Simulation summary

r²SCAN gives ThMgPd2Ge2 in P-3m1, trigonal a reflectance at a wavelength of 450 nm of 42 %, a reflectance at a wavelength of 550 nm of 44 %, a reflectance at a wavelength of 633 nm of 40 % and a reflectance at a wavelength of 650 nm of 40 %.
r²SCAN predicts that Y3Rh9Sn3B2 in P-62m, hexagonal has a volume of 15.8 Å³/atom.
r²SCAN gives K2NaBrF2 in P4/mmm an energy separation between the two highest valence bands of 0.00 eV.
r²SCAN predicts that the 119Sn Mössbauer resonance in La2Co3Sn5 in Ibam, orthorhombic has a mean IS (vs. CaSnO3 or SnO2) of 1.90 mm/s.
r²SCAN predicts that Ca4IrAu in C2/c has an elastic constant C46 of 4.2 GPa.
r²SCAN predicts that Sc4NS2 in Cmmm has an elastic constant C11 of 143 GPa, an elastic constant C12 of 55.3 GPa, an elastic constant C13 of 71.8 GPa, an elastic constant C22 of 220 GPa, an elastic constant C23 of 26.9 GPa and an elastic constant C33 of 211 GPa.
r²SCAN predicts that Li2SrTiS4 in I-42m, tetragonal has an energy above the convex hull of 38 meV atom⁻¹, a cohesive energy of 4.42 eV/atom and a density ρ of 2.67 g/cm3.
r²SCAN gives Sc8P3NS3 in R-3m, rhombohedral an average atomic basin volume of scandium from Bader analysis of 12.0 Å^3, an average atomic basin volume of phosphorus from Bader analysis of 28.4 Å^3, an average atomic basin volume of nitrogen from Bader analysis of 16.4 Å^3 and an average atomic basin volume of sulfur from Bader analysis of 26.4 Å^3.
r²SCAN predicts that YHfRu2 in P4/mmm has a formation energy of -0.54 eV/atom.
r²SCAN predicts that PuSi2 in P6/mmm, hexagonal has a C_abs/V of a small sphere in water (400–700 nm) of 13 μm²/μm³ and a C_abs/V of a small sphere in water (700–1350 nm) of 3.5 μm²/μm³.
r2SCAN+rVV10 predicts that WMo2Te2Se4 in P3m1, trigonal has an energy above the convex hull of 39 meV atom⁻¹, a cohesive energy of 4.54 eV/atom, a density ρ of 7.63 g/cm3 and a formation energy E_f calculated with spin–orbit coupling (SOC) of -0.507 eV/atom.
r²SCAN gives LaRhPdSn in P-3m1, trigonal a calculated band gap including spin-orbit coupling of 0.00 eV.
r²SCAN predicts that YAgSnS3 in Pnma, orthorhombic has a formation energy of -1.15 eV/atom.
r²SCAN gives Ba3Mo2O6N2 in R-3m a calculated minimum direct band gap of 3.60 eV.
r²SCAN gives La2Co in C2/m a La 5d partial density of states at the Fermi level per eV per La atom of 0.56, a La 4f partial density of states at the Fermi level per eV per La atom of 0.060 and a Co 3d partial density of states at the Fermi level per eV per Co atom of 0.33.
r²SCAN gives Ca2Pd3Ga4Ge in P-4m2, tetragonal a plasma energy of 4.93 eV, a r.m.s. Fermi speed of 6.48 ×10⁵ m/s, a ρ0λ product of 13.5 ×10⁻¹⁶ Ω m², a minimum plasma frequency of 2.84 eV, a max. plasma freq. of 5.70 eV and a resistivity–mean free path product along the best axis of 10.1 ×10⁻¹⁶ Ω m².
r²SCAN predicts that KAgPO4 in Pna21, orthorhombic has a net spin moment of 0.00 μ_B/atom.
r²SCAN predicts that ScZr5P6 in C2/m, monoclinic has an imaginary part of the interband dielectric function at 3 eV of 11 and an imaginary part of the interband dielectric function at 5 eV of 9.4.
r²SCAN predicts that MnCuGaAl in Pmmm has a formation energy of -0.22 eV/atom.
r²SCAN predicts that Na2TcF6 in P-3m1, trigonal has a hole eff. mass (ab plane) of 6.4 mₑ.
r²SCAN gives Cs2Ge4O9 in P63/m, hexagonal a n(Cs 5p) per atom summed over filled states of 5.9, a centroid of the occupied Cs 5p PDOS (E_VBM = 0) of -5.96 eV, a n(Ge 4s) per atom summed over filled states of 0.5, a centroid of the occupied Ge 4s PDOS (E_VBM = 0) of -7.59 eV, a n(Ge 4p) per atom summed over filled states of 1.0 and a centroid of the occupied Ge 4p PDOS (E_VBM = 0) of -4.39 eV.
r²SCAN predicts that Sc4NiB14 in P4/mnc has a Re εr at 633 nm wavelength of 1.5 and an imaginary relative permittivity (2nk) at 633 nm of 15.
r²SCAN predicts that LaNiCuAl5 in Imm2, orthorhombic has a distance between the nearest nickel and aluminum atoms of 2.28 Å, a distance between the nearest copper and aluminum atoms of 2.35 Å and a distance between the nearest lanthanum and copper atoms of 3.21 Å.
r2SCAN+rVV10 predicts that Rb2HgTcCl6 in C2/m has a net spin moment of 0.00 μ_B/atom.
r²SCAN gives MgRh2Al in Fm-3m an electronic density of states at the Fermi level N(EF) of 0.27 per eV per atom.
r2SCAN+U+rVV10 predicts that NaTlMnBr6 in P312, trigonal has an effective mass of electrons in the (001) plane of 0.29 mₑ and a me* along c of 0.25 mₑ.
r²SCAN predicts that Ra2AmOsO6 in Fm-3m, cubic has a distance between the nearest osmium and oxygen atoms of 1.98 Å, a distance between the nearest americium and oxygen atoms of 2.29 Å and a distance between the nearest radium and oxygen atoms of 3.03 Å.
r²SCAN gives the 57Fe Mössbauer spectrum of WFeSn in F-43m a Fe isomer shift relative to α-Fe of -0.15 mm/s and a Fe quadrupole splitting of 0.00 mm/s.
r²SCAN predicts that Cs2RbSrF5 in Immm, orthorhombic has a DOS effective mass md* of the conduction band of 0.52 mₑ, an effective density of states for electrons at T = 300 K of 9.4e+18 per cm³, a ΔE to next CB of 1.06 eV, an effective mass of holes of 12 mₑ, an effective hole mass for density of states calculations of 24 mₑ and an effective valence band density of states (300 K) of 3e+21 per cm³.
r²SCAN predicts that CeThIr2P2 in P-3m1, trigonal has a volume of 19.7 Å³/atom.
r2SCAN+rVV10 gives C10H17IO5 in P21, monoclinic a formation energy of -0.35 eV/atom.
r2SCAN shifted to the HSE06 gap predicts that BaCaSn2O6 in Pmn21 has a static refractive index n(0) of 1.97, a high-frequency dielectric constant of 3.88, a n at 589 nm of 2.02, a static electronic birefringence of 0.008, an optical birefringence at 589 nm of 0.008 and a reciprocal dispersive power of 28.